Formula & Space group & Case & Functional & Remark & Result \\
\hline
rhombohedral Pb$_{2}$O$_{3}$ (lead sesquioxide) & R$\bar{3}$, rhombohedral & (11$\bar{2}$0) facet, 5.8 Å film & DFT (PBEsol) & - & ionisation energy 5.65 eV \\
trigonal LiNi$_{2}$Cu$_{9}$ & P$\bar{3}$m1, trigonal & - & r2SCAN+rVV10 & - & DOS within ~0.4 eV of E$_{F}$ 0.409 states/eV per atom; ΔH$_{mix}$ relative to LiCu$_{3}$ (Pm$\bar{3}$m) and NiCu$_{3}$ (Pm$\bar{3}$m) -17.92 meV/atom \\
rhombohedral BaPd$_{2}$Ge & R$\bar{3}$m, rhombohedral & - & DFT (PBEsol) & - & bulk elastic modulus 68 GPa \\
monoclinic Ba$_{2}$CaPt$_{7}$B$_{2}$ & C2/m, monoclinic & neutral $\mathrm{Ca_{Pt}}$ defect (13-fold site), 36-atom cell, from the pure elements & r2SCAN-L & doubtful: it includes the strain energy of another functional's geometry & E$_{f}$ 1.94 eV \\
tetragonal ScCoFeGe$_{2}$ & I$\bar{4}$m2, tetragonal & - & DFT (r2SCAN) & - & lattice constant a 3.885 Å; cell length c 9.714 Å \\
cubic Pd$_{3}$TlH & Pm$\bar{3}$m, cubic & neutral $\mathrm{V_{H}}$ defect, 40-atom cell & hybrid DFT (HSE06) & - & DOS within ~0.4 eV of E$_{F}$ 0.121 states/eV per atom \\
tetragonal MnAuZn$_{6}$ & P4/mmm, tetragonal & - & DFT (r2SCAN) & - & DOS within ~0.4 eV of E$_{F}$ 0.277 states/eV per atom; maximum atom-resolved spin moment 3.682 μB \\
tetragonal CdHg$_{2}$ZnS$_{4}$ & I$\bar{4}$2m, tetragonal & (100) facet, 5.7 Å film & DFT (r2SCAN) & - & surface energy 0.74 J/m2 \\
tetragonal Zr$_{4}$NiGe & I422, tetragonal & - & DFT (r2SCAN) & - & formation energy from the elements -0.52 eV per atom \\
tetragonal Co$_{2}$VGe$_{2}$ & I4/mmm, tetragonal & - & r2SCAN+rVV10 & - & DOS within ~0.4 eV of E$_{F}$ 0.889 states/eV per atom; spin polarization near E$_{F}$ 1.49 %; maximum atom-resolved spin moment 2.287 μB \\
cubic FeW$_{3}$ & Fm$\bar{3}$m, cubic & - & PET-OMat-S (machine-learned potential) & - & volume 14.8 Å³/atom \\
orthorhombic Ag$_{3}$PSe$_{4}$ & Pmn2$_{1}$, orthorhombic & (100) facet, 7.8 Å film & DFT (r2SCAN) & - & nearest-neighbor distance averaged over all atoms 2.356 Å; extent of the slab's atomic coordinates along the surface normal 7.480 Å; minimum atomic pair distance r$_{min}$ 2.184 Å \\
tetragonal Zr$_{2}$N$_{2}$O & I4/mmm, tetragonal & - & hybrid DFT (HSE06) & doubtful & electron effective mass m* 0.35 m₀ \\
Fe3Al & - & (10-10) film, about 9 Å thick ({10-10} on the underlying hexagonal axes), with Ru for the outermost Fe & DFT (r2SCAN) & doubtful & work function φ 4.58 eV \\
tetragonal Ti$_{2}$CrCo & P4/mmm, tetragonal & (110) facet, 10.4 Å film & DFT (r2SCAN) & doubtful & surface energy 1.80 J/m2 \\
rhombohedral NiAgF$_{2}$ & R$\bar{3}$m, rhombohedral & (11$\bar{2}$0) facet, 4.4 Å film & DFT (PBEsol) & doubtful & DOS within ~0.2 eV of E$_{F}$ 0.344 states/eV per atom; spin polarization near E$_{F}$ -82.45 % \\